First-principles data

| Compound | Case | Method | Remark | Result |
|---|---|---|---|---|
| water-induced Si–H scission in Si(OH)F2-H under aqueous conditions | associative route in pure H₂O, 3 explicit waters in addition to the reactants | DLPNO-CCSD(T)/CBS//B3LYP-D4 plus ωB97M-V/SMD solvation | this method missed its lab check; the change with temperature is unreliable | log10 of the pseudo-first-order Eyring rate constant per bond in s⁻¹ at 80 °C in pure water -1.2; log10 of the pseudo-first-order Eyring rate constant per bond in s⁻¹ at 160 °C in pure water 0.0 |
| amorphous In-Zn-O with In:Zn = 1:3 | O atom (bonded to 2 In and 2 Zn; 3.44 Å from the defect) at an O vacancy (charge +2; the missing O was bonded to 1 In and 3 Zn; nearest metals Zn at 2.0 Å, Zn at 2.3 Å, In at 2.6 Å, Zn at 2.7 Å and Zn at 3.3 Å) | r2SCAN | not checked against measurements; a learned potential made the glass; without the cell's charged background, about 0.2 eV higher per unit of positive charge; with the core hole its sign may differ | initial-state O 1s core-level binding energy shift relative to the O average in the defect-free film 0.10 eV; O 1s binding energy shift in the initial-state approximation, relative to the same atom without the defect 0.12 eV |